With r2SCAN, we obtain for SnLa2SrO6 [R3] a m_e* of 0.50 m0. Calculations on SrAuSbTe3 [P21/m] with r2SCAN yield a m_e* of 0.25 m0.